Computed values

compound & space group & system & method & remark & result & measured \\
\hline
rhombohedral Mg3SeO6 & R-3 & - & DFT-PBEsol & - & second-order elastic constant C44 85.38 GPa; maximum phonon frequency at Γ (simulation cell) 746.7 1/cm; isotropic Poisson ratio (VRH) 0.254; v_L (polycrystal) 7.918 km/s; transverse elastic wave velocity in the polycrystal 4.546 km/s; Debye temperature from elastic wave velocities 692.0 K & - \\
ScRu & R-3m & under +2% of biaxial strain in the (111) plane & DFT (LDA) & - & average DOS within approximately ±0.4 eV of the Fermi level 0.830 states/eV per atom & - \\
orthorhombic NiPdGe2 & Pmm2 & - & DFT-PBE & - & formation enthalpy -0.27 eV/atom & - \\
Bi4Sb2Te9 & - & sheet & DFT (LDA) & - & conduction band minimum below the vacuum level 4.64 eV & - \\
monoclinic ZnCd4Se3S2 & Cm & - & PET-OMAD-S (machine-learned potential) & - & G_H 17.95 GPa; E_Hill 48.67 GPa; maximum phonon frequency at Γ (simulation cell) 284.8 1/cm; ΔH_mix relative to Cd4ZnS5 (Cm) and Cd4ZnSe5 (Cm) 6.971 meV atom⁻¹; isotropic Poisson ratio (VRH) 0.356; v_L (polycrystal) 3.882 km/s & - \\
Pt3TeSe5 & - & sheet & DFT-HSE06 & doubtful & conduction band minimum below the vacuum level 3.89 eV & - \\
Zn2SnGeO6 & R3 & neutral O interstitial, 40-atom cell, from the pure elements & DFT (LDA) & doubtful: it includes the strain energy of another functional's geometry & formation energy E_f 1.34 eV & - \\
orthorhombic SnCa2 & Pnma & - & DFT-HSE06 & - & calculated ε(lowest unoccupied) − ε(highest occupied) 0.024 eV & - \\
monoclinic GaIn3TeSe3 & Cm & sheet, 2L & PBE+D3(BJ) & - & calculated minimum vertical band gap 1.064 eV & - \\
(100) tetragonal Cu2LaGe2 surface & I4/mmm & film 8.5 angstroms in thickness & DFT-PBEsol & doubtful: it includes the strain energy of another functional's geometry & E_surf 1.50 J m⁻² & - \\
orthorhombic MoSSe & Pnma & sheet, 2L & HSE06@PBE & - & conduction band minimum below the vacuum level 3.68 eV & - \\
monoclinic Ta2LuLaO8 & C2 & Hf_{Ta} center (site 1 of 2), 1-in-4 replacement & DFT-r2SCAN & doubtful: it includes the strain energy of another functional's geometry & substitution energy E_sub 1.03 eV & - \\
(100) tetragonal BiSi2TaO8 surface & I-4m2 & film 6.9 angstroms in thickness & HSE06@PBE & - & calculated electronic band gap 4.23 eV & - \\
(10-10) wurtzite HgS surface & - & film 7.2 angstroms in thickness & WC & - & conduction band minimum below the vacuum level 4.53 eV & - \\
rhombohedral BiK2SbO6 & R3 & - & MACE-MPA-0 (machine-learned potential) & - & transverse elastic wave velocity in the polycrystal 2.370 km/s; Debye temperature from elastic wave velocities 307.5 K & - \\
(111) cubic Ag surface & Fm-3m & film 12.0 angstroms in thickness & RPBE+D3 & doubtful: it includes the strain energy of another functional's geometry & E_surf 1.24 J m⁻² & Ag (Fm-3m): mean surface energy = 1.14 J/m² (crystal-vapor) \\